| compound | system | functional | remark | minimum H-Ta distance between adsorbate H and surface Ta [Å] |
|---|---|---|---|---|
| Si2H6 adsorbed on bare cubic TaN(100), distorted | coverage 0.65 per nm², intact | vdW-DF2 | distant slab atoms move, so it may depend on the cell's size; the thin slab distorts; the surface is metastable, as it has a lower form; at best metastable, as a reacted form is lower in r2SCAN+rVV10 | 1.94 |